DFT results

transition-state theory on rev-vdW-DF2//r2SCAN+rVV10 gives the reaction MoCp2H2 → C10H11Mo* + H* (by C-H scission; MoCp2H2 = bis(cyclopentadienyl)dihydridomolybdenum) at a full inhibitor layer of bis(dimethylamino)dimethylsilane (bound by SiMe2(NMe2)2 → SiC4H12N* + C2H6N*; 1.3 per nm²) on bare (110) face of tungsten (cell footprint 1.48 nm², gas pressure set to 10 Pa) (remark: not checked against measurements; an unconfirmed saddle; assumes that the H is carried off; other bonds change too; the inhibitors move aside, over an unknown barrier; the top may be a constrained point on the way into the layer; with estimated vibrations) a log₁₀ of the net reaction rate per surface site (s⁻¹) at 150 °C, side reactions ignored of -6.3, a log₁₀ of the net reaction rate per surface site (s⁻¹) at 250 °C, side reactions ignored of -5.3 and a log₁₀ of the net reaction rate per surface site (s⁻¹) at 350 °C, side reactions ignored of -4.6.